DFT results

PBEsol predicts that Cd2SbAsS4Br2 in Cm (remark: doubtful: the cell and its end members may not have kept one structure) has an alloy formation enthalpy from the C2/m parent compounds CdAsS2Br and CdSbS2Br of 2.813 meV per atom.